DFT results

CH2C(C)NH2 adsorbed on Co/Si-terminated CoSi2(110) was studied in rev-vdW-DF2, where its C-N bond length within the adsorbate equals 1.46 Å and its N-H bond length within the adsorbate equals 1.03 Å.